Formula, Space group, Method, Remark, Largest atomic magnetic moment [μ_B], Spontaneous magnetization [T], FM stabilisation energy against the most favourable competing order [meV per magnetic atom]
Rb2CuBeCl6, P21/m, r2SCAN+rVV10, the magnetic order is undecided, 0.57, 0.00, 0.0
triclinic NaMn2O4, P-1, r2SCAN+U, -, 3.31, 0.00, -23